DFT results

With MACE-MPA-0 (machine-learned potential), we obtain for BiSbO2Se in Cmmm (under biaxial strain of -0.75% in the (001) plane) a total energy per atom referenced to zero strain of 1.016 meV per atom and an avg. in-plane stress (+ = tension) of -1.204 GPa.

Calculations on La4Pt2Pd2As3P in C2 (under biaxial strain of -1% in the (001) plane) with PBEsol (remark: doubtful) yield a total energy per atom referenced to zero strain of 3.916 meV per atom.

With r2SCAN, we obtain for In3Ga3PSb5 in Pm (ε_[001] = +2.4%, uniaxial) a total energy per atom referenced to zero strain of 4.621 meV per atom and a uniaxial stress (tension positive) of 2.088 GPa.

With CHGNet 0.3.0 (machine-learned potential), we obtain for Ta3VMn4Co8 in Pm-3m (+1% biaxial strain in the (111) plane) a total energy per atom referenced to zero strain of 1.511 meV per atom and an avg. in-plane stress (+ = tension) of 1.771 GPa.

With MACE-MPA-0 (machine-learned potential), we obtain for Ta2GaC MAX phase (ε_[1-100] = +0.75%, uniaxial) a total energy per atom referenced to zero strain of 0.669 meV per atom and a uniaxial stress (tension positive) of 1.971 GPa.

With rMS-RPBEl, we obtain for Rb2SBr4 in I4/mmm (+4.5% shear strain between [100] and [001]) a total energy per atom referenced to zero strain of 0.718 meV per atom and a τ of 0.114 GPa.

With PET-MAD-S 1.6 (machine-learned potential), we obtain for Sr2Pt4AgSb3 in P-4m2 (ε_[001] = -3%, uniaxial) a total energy per atom referenced to zero strain of 3.382 meV per atom and a uniaxial stress (tension positive) of -1.511 GPa.

Calculations on LaNiSn2 in Cmcm (under biaxial strain of +0.8% in the (001) plane) with PET-OMat-S (machine-learned potential) yield a total energy per atom referenced to zero strain of 1.157 meV per atom and an avg. in-plane stress (+ = tension) of 0.971 GPa.

With rVV10, we obtain for Si2H7NS in Cc (under biaxial strain of +0.75% in the (001) plane) a total energy per atom referenced to zero strain of 0.112 meV per atom and an avg. in-plane stress (+ = tension) of 0.250 GPa.

With SevenNet-0 (machine-learned potential), we obtain for CoCu4In in F-43m (-0.8% biaxial strain in the (001) plane) a total energy per atom referenced to zero strain of 0.588 meV per atom and an avg. in-plane stress (+ = tension) of -0.881 GPa.

Calculations on Ba3Mg2Cu2As4 in P-3m1 (under uniaxial strain of +2% in the [11-20] direction, other dimensions fixed) with PET-OMAD-S (machine-learned potential) yield a total energy per atom referenced to zero strain of 2.962 meV per atom and a uniaxial stress (tension positive) of 1.846 GPa.

With PET-OMAD-S (machine-learned potential), we obtain for TaV5Rh2 in P-4m2 (under biaxial strain of +1% in the (001) plane) a total energy per atom referenced to zero strain of 3.560 meV per atom and an avg. in-plane stress (+ = tension) of 4.074 GPa.